At the r²SCAN level, germanium in silicon (001) strained by −4% and exposed to hydrogen at Δμ = −0.4 eV shows a surface energy of 0.721 J/m², a clearing potential of -1.02 eV, a distance to a phase boundary of 0.30 eV and a segregation energy of -0.0171 eV.